| crystal | symmetry | case | functional | a [Å] | unit-cell parameter c [Å] | ⟨d⟩ from the doped site to its 12 NNs [Å] | change in average atomic volume [%] |
|---|---|---|---|---|---|---|---|
| hexagonal PtRu3 | P6_3/mmc, #194 | ruthenium-site manganese, 16.7% Mn-doped | DFT-PBEsol | 5.398 | 4.291 | 2.671 | -1.412 |